| formula | space group | system | functional | result |
|---|---|---|---|---|
| BrI7Pb2Sn2 | - | two-dimensional crystal | HSEsol | calculated energy band gap 2.74 eV |
| ordered Ga0.5Al0.5Sb | P3m1, no. 156 | neutral Sb antisite on the Ga site (Sb_{Ga}) (site 2 of 3), 36-atom cell, from the pure elements | PBEsol | ΔE_f 1.54 eV |
| KLi6NaO8Pb2 | P1, no. 1 | Ag on the Li site (Ag_{Li}) (site 5 of 6), 1 in 12 | PBE0 | calculated energy gap between occupied and unoccupied states 2.936 eV |
| Bi2O2Te | I4/mmm | (101) surface, 3.8 Å film | PBEsol | surface formation energy 0.44 J m⁻² |